Computed values

formula & symmetry & system & theory & remark & result \\
\hline
hexagonal Ge$_{5}$Si & P$\bar{6}$m2 & Sn at the Si position, 1 of 8 replaced & DFT-r2SCAN & - & calculated widest DOS gap near the Fermi level E$_{F}$ 0.216 eV; calculated E$_{gap}$ (HOMO-LUMO) 0.216 eV \\
monoclinic Cd$_{6}$S$_{5}$Se & C2 & neutral S vacancy (site 1 of 3), 36-atom supercell & DFT-PBEsol & doubtful: it relaxed to a cell whose proportions differ from the given one's by over 8% & calculated widest DOS gap near the Fermi level E$_{F}$ 1.502 eV; calculated E$_{gap}$ (HOMO-LUMO) 1.502 eV \\
GaBAs2 & P3m1 & neutral As vacancy (next to 1 B and 3 Ga), 36-atom cell & HISS & - & calculated widest DOS gap near the Fermi level E$_{F}$ 0.348 eV; calculated E$_{gap}$ (HOMO-LUMO) 0.348 eV; largest local spin magnetic moment μ$_{spin}$ 0.419 μ_B \\
monoclinic Mg$_{3}$Zn$_{18}$S$_{9}$PTe$_{11}$ & Cm & - & DFT-HSE06 & - & calculated widest DOS gap near the Fermi level E$_{F}$ 1.913 eV; calculated E$_{gap}$ (HOMO-LUMO) 0.000 eV \\
monoclinic ordered Hf$_{0.25}$Ti$_{0.75}$O$_{2}$ & Cm & neutral Ti vacancy (site 2 of 3), 36-atom supercell & DFT-r2SCAN & doubtful & calculated widest DOS gap near the Fermi level E$_{F}$ 1.881 eV \\
BiAs2S4 & P1 & - & r2SCAN+D3(BJ)-ATM & - & calculated widest DOS gap near the Fermi level E$_{F}$ 1.490 eV; calculated E$_{gap}$ (HOMO-LUMO) 1.490 eV \\
HfSn$_{4}$SSe$_{9}$ & - & Al at the Sn position (site 2 of 4) in a sheet, 25% Al-doped & r2SCAN+rVV10 & - & calculated widest DOS gap near the Fermi level E$_{F}$ 0.362 eV; calculated E$_{gap}$ (HOMO-LUMO) 0.000 eV \\
monoclinic ScIn$_{3}$Al$_{4}$N$_{8}$ & C2 & O at the N position (site 1 of 4), 1 of 16 replaced & DFT-HSE06 & - & calculated widest DOS gap near the Fermi level E$_{F}$ 2.453 eV; calculated E$_{gap}$ (HOMO-LUMO) 0.000 eV \\